Calculated properties

PBEsol with spin-orbit coupling run on α-In2Se3-type monolayer Al2S2Se (S-Al-S-Al-Se, bottom to top), polar form = fourfold metal below, reversed form = fourfold metal above, evaluated at the polar form's lattice (remark: not checked against measurements) finished: VBM energy at 0.23 of the Γ→M path referenced to the vacuum level above = -5.190 eV, E_CBM at M w.r.t. the vacuum above the top surface = -2.899 eV